formula & symmetry & system & method & remark & result \\
\hline
alpha-aluminium oxide & - & Zr atom occupying an Al lattice site neighboring a F atom occupying an O lattice site, charge -1, spin 1/2, about C1 symmetry, nucleus: O with 4 Al at 1.88 to 1.98 Å, 3.3 Å from the atom with the most spin & DD-PBE0 on HSE06 geometries & - & isotropic ¹⁷O hyperfine coupling a -39.2 MHz; axial ¹⁷O hyperfine coupling b (A∥ = a + 2b) -5.06 MHz; quadrupole coupling eQVzz/h of ¹⁷O 2.31 MHz; net spin on the atom (in its Voronoi cell) 0.056 electrons \\
HfSiO4 & I41/amd & La on Hf's site next to Y on Hf's site, charge 0, spin 1, about C1 symmetry, nucleus: O with 1 Si at 1.62 Å, 1 Hf at 2.15 Å and 1 Y at 2.60 Å, 6.67 Å from the atom with the most spin & DD-PBE0 on HSE06 geometries & the defect's images may have set the spin's place & isotropic ¹⁷O hyperfine coupling a -16.9 MHz; axial ¹⁷O hyperfine coupling b (A∥ = a + 2b) -39.1 MHz; quadrupole coupling eQVzz/h of ¹⁷O -8.51 MHz; net spin on the atom (in its Voronoi cell) 0.475 electrons \\
cubic Y2O3 & Ia-3 & Ge on Y's site next to Zr on Y's site, charge +1, spin 1/2, on the Y site with 6 O at a mean 2.28 Å and the Y site with 6 O at a mean 2.28 Å, about C1 symmetry, nucleus: O with 1 Zr at 2.00 Å and 2 Y at 2.21 to 2.30 Å, 3.04 Å from the atom with the most spin & DD-PBE0 on HSE06 geometries & this charge is never the stable one & isotropic ¹⁷O hyperfine coupling a -30.1 MHz; axial ¹⁷O hyperfine coupling b (A∥ = a + 2b) -5.90 MHz; net spin on the atom (in its Voronoi cell) 0.054 electrons \\
anatase (titania) & - & Co atom occupying a Ti lattice site, charge +2, spin 3/2, about C1 symmetry, nucleus: O with 1 Co at 1.83 Å and 2 Ti at 2.16 to 2.32 Å, 1.83 Å from the atom with the most spin & PBEsol on HSE06 geometries & a lower, rearranged state exists; another electronic state than HSE06's & isotropic ¹⁷O hyperfine coupling a -9.32 MHz; axial ¹⁷O hyperfine coupling b (A∥ = a + 2b) -30.3 MHz; quadrupole coupling eQVzz/h of ¹⁷O -6.42 MHz; net spin on the atom (in its Voronoi cell) 0.604 electrons \\
monoclinic HfO2 & P21/c & N on O's site next to interstitial Cu, charge -1, spin 1/2, on the O site with 4 Hf at a mean 2.20 Å, about C1 symmetry, nucleus: O with 1 Cu at 1.97 Å and 3 Hf at 2.10 to 2.20 Å, 1.97 Å from the atom with the most spin & r2SCAN on HSE06 geometries & this charge is never the stable one; in a test radical the isotropic part was over 25% off the all-electron value & isotropic ¹⁷O hyperfine coupling a -27.9 MHz; axial ¹⁷O hyperfine coupling b (A∥ = a + 2b) -10.9 MHz \\
alpha-quartz SiO2 & P3221 & Ga on Si's site next to S on O's site, charge +2, spin 1/2, about C1 symmetry, nucleus: O with 2 Si at 1.62 Å, 2.86 Å from the atom with the most spin & DD-PBE0 on HSE06 geometries & - & isotropic ¹⁷O hyperfine coupling a -14.6 MHz; axial ¹⁷O hyperfine coupling b (A∥ = a + 2b) -3.92 MHz; quadrupole coupling eQVzz/h of ¹⁷O -5.49 MHz; net spin on the atom (in its Voronoi cell) 0.027 electrons \\
bixbyite indium sesquioxide & Ia-3 & vanadium atom occupying an In lattice site, charge +1, spin 1/2, on the In site with 6 O at a mean 2.19 Å, about C2 symmetry, nucleus: O with 1 V at 1.92 Å and 3 In at 2.26 to 2.31 Å, 1.92 Å from the atom with the most spin, mean of 2 alike & DD-PBE0 on HSE06 geometries & - & isotropic ¹⁷O hyperfine coupling a 1.58 MHz; axial ¹⁷O hyperfine coupling b (A∥ = a + 2b) -4.27 MHz; quadrupole coupling eQVzz/h of ¹⁷O 2.41 MHz; net spin on the atom (in its Voronoi cell) 0.011 electrons \\
hexagonal La2O3 & P-3m1 & N on O's site next to N on O's site, charge +3, spin 1/2, on the O site with 4 La at a mean 2.39 Å and the O site with 4 La at a mean 2.39 Å, about Ci symmetry, nucleus: O with 6 La at 2.55 to 2.92 Å, 3.29 Å from the atom with the most spin, mean of 4 alike & DD-PBE0 on HSE06 geometries & - & isotropic ¹⁷O hyperfine coupling a -1.54 MHz; axial ¹⁷O hyperfine coupling b (A∥ = a + 2b) -1.46 MHz; quadrupole coupling eQVzz/h of ¹⁷O -0.91 MHz; net spin on the atom (in its Voronoi cell) 0.010 electrons \\